crystal & symmetry & system & method & E_form [eV] \\
\hline
CeAgAs2 & P4/nmm & neutral Ce vacancy, 32-atom cell, from the pure elements & DFT-PBEsol & 4.3 \\